Simulation summary

Formula, Symmetry, Method, Calculated band gap [eV]
barium orthosilicate, Imm2, DFT-HSE06, 4.71
ThNi4Al, Cmmm, DFT-r2SCAN, 0.00